Computed values

Sc2CSb (#166); r2SCAN; average Bader volume per Sc atom: 10.7 Å³; average Bader volume per C atom: 18.6 Å³; average Bader volume per Sb atom: 32.3 Å³
Ba3Pd (Pnma); r2SCAN; average Bader volume per Ba atom: 46.0 Å³; average Bader volume per Pd atom: 47.3 Å³
A15 Mo3Ir; r2SCAN; average Bader volume per Mo atom: 14.0 Å³; average Bader volume per Ir atom: 19.2 Å³
HfCu4ZnAl2 (#166); r2SCAN; average Bader volume per Hf atom: 14.1 Å³; average Bader volume per Cu atom: 16.7 Å³; average Bader volume per Zn atom: 12.4 Å³; average Bader volume per Al atom: 8.9 Å³
LaRh2PdGa4 (#166); r2SCAN; average Bader volume per La atom: 23.7 Å³; average Bader volume per Rh atom: 19.9 Å³; average Bader volume per Pd atom: 15.7 Å³; average Bader volume per Ga atom: 15.4 Å³
Ba7SbSe5 (Cmcm); r2SCAN+rVV10; average Bader volume per Ba atom: 31.0 Å³; average Bader volume per Sb atom: 62.3 Å³; average Bader volume per Se atom: 43.5 Å³
C8H7CoN3O2S2 (#2); r2SCAN+rVV10; average Bader volume per Co atom: 9.8 Å³; average Bader volume per C atom: 10.2 Å³; average Bader volume per O atom: 12.5 Å³; average Bader volume per N atom: 15.4 Å³; average Bader volume per H atom: 6.1 Å³; average Bader volume per S atom: 27.8 Å³
Sr2Pd4GaSn3 (#115); r2SCAN; average Bader volume per Sr atom: 19.4 Å³; average Bader volume per Pd atom: 24.0 Å³; average Bader volume per Ga atom: 19.0 Å³; average Bader volume per Sn atom: 23.8 Å³